When CuRhYZn in F-43m, #216 is calculated with HSE06, the calculated energy band gap is 0.00 eV.